Simulation summary

Q: What does DFT (r2SCAN) give for Pt14CuIn in Amm2, no. 38?
A: The average Bader charge of Pt is -0.11 e, the average Bader charge of Cu is 0.39 e and the average Bader charge of In is 1.09 e.

Q: What does DFT (r2SCAN) give for Y5Au2Bi in I4/mcm, no. 140?
A: The per-atom electron population of the occupied Y(4d) states is 2.1, the yttrium 4d band centre (filled states only, Fermi level at zero) is -1.74 eV, the per-atom electron population of the occupied Au(5d) states is 9.5, the gold 5d band centre (filled states only, Fermi level at zero) is -5.09 eV, the per-atom electron population of the occupied Bi(6s) states is 1.6 and the bismuth 6s band centre (filled states only, Fermi level at zero) is -11.29 eV.

Task: estimate the DFT (r2SCAN) result for AgIn5O8 in F-43m.
Answer: reflectance at 450 nm 15 %, reflectance at 550 nm 13 %, reflectance at 633 nm 12 % and reflectance at 650 nm 12 %

Task: estimate the DFT (r2SCAN) result for HfRuIr6 in P4/mmm.
Answer: imaginary part of the dielectric constant due to interband transitions at 0.5 eV 137, imaginary part of the dielectric constant due to interband transitions at 0.75 eV 87, imaginary part of the dielectric constant due to interband transitions at 1 eV 61, imaginary part of the dielectric constant due to interband transitions at 1.25 eV 49, imaginary part of the dielectric constant due to interband transitions at 1.5 eV 42 and imaginary part of the dielectric constant due to interband transitions at 2 eV 34

Q: What does DFT (r2SCAN) give for Al3CrS6 in R3, no. 146?
A: The average Bader charge of Al is 2.37 e, the average Bader charge of Cr is 1.41 e and the average Bader charge of S is -1.42 e.

Q: What does r²SCAN+rVV10 give for PuNBr in P4/nmm, no. 129?
A: The average Bader charge of Pu is 2.08 e, the average Bader charge of N is -1.41 e and the average Bader charge of Br is -0.67 e.

Q: What does DFT (r2SCAN) give for Th2OsPt3Si4 in P-4m2, no. 115?
A: The electric field gradient Vzz at Th is 11.5 ×10²¹ V/m², the quadrupole asymmetry parameter for thorium is 0.38, the Th quadrupolar coupling constant CQ (absolute value) is 868 MHz and the highest nuclear quadrupole resonance frequency of thorium is 253 MHz.

Q: What does DFT (r2SCAN) give for C16 Zr2Fe?
A: The total magnetic moment per atom is 0.52 μB/atom.

Q: What does DFT (r2SCAN) give for TaNiIrGa in I-4m2, no. 119?
A: The real part of the relative permittivity at 633 nm is 16 and the imaginary part of the dielectric function at 633 nm is 33.

Q: What does DFT (r2SCAN) give for BaRh3Ga2 in P6/mmm, no. 191?
A: The volume-normalised absorption cross-section of a small spherical particle in water over 400–700 nm is 23 μm²/μm³ and the volume-normalised absorption cross-section of a small spherical particle in water over 700–1350 nm is 5.6 μm²/μm³.

Task: estimate the hybrid DFT (HSE06) result for CsTlCoCl6 in C2, no. 5.
Answer: theoretical direct band gap 3.41 eV and theoretical Eg (with SOC) 3.41 eV

Q: What does DFT (r2SCAN) give for Sc3AgGa5 in P-62m, no. 189?
A: The average Bader charge of Sc is 1.48 e, the average Bader charge of Ag is -0.95 e and the average Bader charge of Ga is -0.70 e.